At the r2SCANh level, NdHI2 in P63/mmc shows a magnetization M of 0.75 Bohr magnetons per atom.

According to DFT (LDA), D019 Ti₃Ga in No. 194 has a calculated band gap of 0.00 eV.

At the r2SCAN+D3(BJ) level, Pb₂Ca₂IBr₇ in No. 8 shows a ΔEf of -1.82 eV per atom.

According to DFT-PBEsol, aluminium monoxycarbide (Al₂CO) in No. 115 (remark: doubtful) has a static k value of 11.6.

At the DFT-HSE06 level, Cu₂GaAlO₄ in No. 51 shows a calculated Eg^dir of 3.049 eV.

According to r2SCAN0, RbFeS₂ in No. 15 has a largest on-site spin moment of 3.815 Bohr magnetons. As measured, it has an ordered moment of 1.83 μB (for Fe, moment slightly tilted from chain axis).

According to DFT-HSE06, Sr₂AgAuO₄ in No. 12 (remark: doubtful: it includes the strain energy of another functional's geometry) has a mixing enthalpy with respect to C2/m SrAuO₂ and C2/m SrAgO₂ of 43.88 meV/atom.

At the DFT-r2SCAN level, NiIn₂ in No. 225 shows a ΔEf of -0.19 eV per atom.